Calculated properties

Crystal; Method; d_min(C–Ru), adsorbate C to surface Ru [Å]; max. C-C bond length (adsorbate) [Å]; r(C–H) within the adsorbate [Å]
CH₂CCHC/Ru(0001) adsorption system; rev-vdW-DF2; 1.99; 1.46; 1.10